Computed values

Al8MgNi6 (space group R-3, No. 148) by r2SCAN -> optical reflectivity R at 450 nm 38 %, optical reflectivity R at 550 nm 43 %, optical reflectivity R at 633 nm 45 %, optical reflectivity R at 650 nm 46 %
BaAg2SiTe2Se2 (space group C2) by r2SCAN+rVV10 -> theoretical smallest direct gap including spin–orbit coupling (SOC) 0.50 eV
β-Eu2O4Si by r2SCAN -> VBM offset between the two spin channels 4.56 eV, opposite-spin conduction band edge above the CBM 0.55 eV
TlPaNpO6 (space group Imma) by r2SCAN -> size of the spin moment per neptunium atom with spin-orbit interaction included 0.95 μ_B
Co8Rh (space group I4/mmm, No. 139) by r2SCAN -> V/N 11 Å³/atom
GeLa3S2 (space group P-3m1, No. 164) by r2SCAN+rVV10 -> bare intraband plasma frequency ħω_p 3.21 eV, lowest-energy plasmon 11.98 eV, solar absorptance α_s (opaque) 63 %, visible transmittance T_vis at a film thickness of 10 nm 53 %, hyperbolic window width 0.00 eV, mean imaginary part of the interband dielectric function from 800 to 2500 nm 10
In4MgPt2 (space group R-3m, No. 166) by r2SCAN (remark: metallic, and in good metals electrons carry most of the heat) -> K/μ 3.03, longitudinal sound velocity 3.35 km s⁻¹, shear wave velocity 1.61 km s⁻¹, Debye sound velocity v_D 1.81 km s⁻¹, θ_D 189 K, minimum lattice thermal conductivity κ_min 0.45 W/mK
TaV4W3 (space group Pmmm) by r2SCAN -> unscreened plasma frequency 6.54 eV, square root of the mean-square Fermi velocity 4.85 ×10⁵ m/s, interconnect figure of merit ρλ 6.17 ×10⁻¹⁶ Ω m², minimum unscreened plasma frequency 5.60 eV, largest principal plasma frequency 7.41 eV, ρ_0λ along the best axis 4.71 ×10⁻¹⁶ Ω m²
AgMg5Se6 (space group C2/m) by r2SCAN -> V/N 21 Å³/atom
CeCs2O8P2 (space group P-3m1, No. 164) by r2SCAN -> principal EFG component V_zz at the Cs site -2.34 ×10²¹ V/m², EFG asymmetry (Cs) 0.00, absolute value of eQV_zz/h at the cesium nucleus 0.194 MHz, highest NQR transition frequency for Cs 0.042 MHz, principal EFG component V_zz at the Ce site 3.73 ×10²¹ V/m², EFG asymmetry (Ce) 0.00
FeRh2 (space group I41/amd, No. 141) by r2SCAN -> unscreened plasma frequency 3.95 eV, square root of the mean-square Fermi velocity 3.07 ×10⁵ m/s, interconnect figure of merit ρλ 10.7 ×10⁻¹⁶ Ω m², minimum unscreened plasma frequency 2.64 eV, largest principal plasma frequency 4.46 eV, ρ_0λ along the best axis 8.51 ×10⁻¹⁶ Ω m²
BiCl6HgNa (space group P-31c, No. 163) by r2SCAN+rVV10 -> average Bader volume per Na atom 9.5 Å^3, average Bader volume per Bi atom 20.2 Å^3, average Bader volume per Hg atom 19.6 Å^3, average Bader volume per Cl atom 32.3 Å^3